HfAu8 in I4/mmm; MACE-MPA-0 (machine-learned potential); volume: 18.3 Å³/atom
Co2Rh3Al4 in Pmmm; r²SCAN (remark: doubtful: it includes the strain energy of another functional's geometry); formation energy: -0.38 eV/atom
Sr3Mg2Ag2Bi4 in P-3m1, biaxially strained by +2.4% in the (0001) plane; r²SCAN; volume: 32.2 Å³/atom
AuAg in P4/nmm; HSEsol (remark: doubtful: it includes the strain energy of another functional's geometry); energy relative to the P21/m structure: 43.54 meV/atom
ZrAl3-type MnPd3, biaxially strained by -1.5% in the (001) plane; SevenNet-0 (machine-learned potential); energy relative to the unstrained cell: 2.057 meV/atom; mean in-plane stress, positive in tension: -1.510 GPa
Hf5Zr3N8 in P2/m, -0.75% biaxial strain in the (001) plane; r²SCAN; density of states within about 0.4 eV of the Fermi level: 0.278 states/eV per atom; energy relative to the unstrained cell: 2.148 meV/atom; mean in-plane stress, positive in tension: -3.727 GPa
NiCr2SnO6 in R3; r²SCAN; density: 6.036 g/cm³; mean distance to the nearest neighbour: 1.987 Å; lattice constant a: 5.113 Å; lattice constant c: 13.76 Å; mean distance from the Ni site to its 6 nearest neighbours: 2.077 Å
V4Pd in Fmmm, at 12 GPa; AM05; density of states within about 0.2 eV of the Fermi level: 1.149 states/eV per atom
Ga3Al2P4Sb in R3m, -1.5% biaxial strain in the (11-20) plane; r²SCAN; lattice constant a: 3.919 Å; lattice constant c: 47.80 Å; density: 3.939 g/cm³; mean distance to the nearest neighbour: 2.362 Å; shortest distance from Ga to its first shell of neighbours: 2.329 Å; longest distance from Ga to its first shell of neighbours: 2.606 Å
LaScAl2O6 in P-3m1, [11-20] axis strained by +1.5%, remaining dimensions unchanged; optB88-vdW; energy relative to the unstrained cell: 1.790 meV/atom; uniaxial stress, positive in tension: 3.078 GPa
Li2SrGeSe4 in I-42m, at 1.5 GPa; LDA; hole mass (harmonic mean over directions): 0.528 m_e
InGaMgO4 in R3m, biaxially strained by -1.6% in the (0001) plane; r²SCAN; strain normal to the (0001) plane: 1.500 %